{"compound": "BiNOF6", "space_group": "#2", "system": "element: O, hole: whole", "method": "r2SCAN, with a whole hole", "position of the first maximum in the first derivative of the full-core-hole O K-edge XAS spectrum [eV]": 534.9, "full-core-hole first-peak position in O 1s XAS [eV]": 535.3, "absorption cross-section at the first O K-edge peak with a full core hole [Mb]": 7.222, "position of the most intense feature in the oxygen K-edge spectrum calculated with a full 1s hole [eV]": 535.3}